Y5Rh2Bi [I4/mcm] by r2SCAN meta-GGA => net spin moment (with spin-orbit coupling) 0.51 μB per formula unit